First-principles data

- WSeS/PtSeTe bilayer: r2SCAN+rVV10 with HSE06 band edges (remark: this method failed a lab check: barrier for holes) VBM of PtSeTe relative to WSeS 0.984 eV
- P41212 Ti5Si4(001) on Pm-3m BaSnO3(100): r2SCAN+rVV10 with HSE06 band edges (remark: this method failed a lab check: a barrier's change between two metals on one substrate) n-type Schottky barrier height -0.647 eV, p-type Schottky barrier height 3.23 eV